[LAK on r²SCAN geometries] a-InGaZnO4 cooled at a rate of 270 × 10¹² K/s, O atom (of those within 4 Å) whose 1s level changes most at an O vacancy holding one H (charge -1; with two electrons trapped on metals) (remark: such values missed their lab check; a learned potential made the glass; most sites may ionize in a larger cell; some sites aren't minima in HSE06; most sites include a lasting rearrangement of the glass; most sites are probably less stable than at charge +1): site-averaged magnitude of C_Q for ¹⁷O (22 sites) = 3.79 MHz, smallest magnitude of C_Q = e²qQ/h for ¹⁷O among 22 sites = 2.09 MHz, ¹⁷O C_Q magnitude (max of 22 sites) = 5.64 MHz, spread (1 s.d.) in the absolute value of the nuclear quadrupole coupling constant C_Q of ¹⁷O among 22 sites = 1.05 MHz, absolute value of C_Q(¹⁷O), averaged over the 3 sites with 1 In + 2 Ga coordination = 3.98 MHz, size of the quadrupole coupling C_Q of ¹⁷O (mean over the 3 sites where it's bonded to 1 In, 1 Ga and 1 Zn) = 4.03 MHz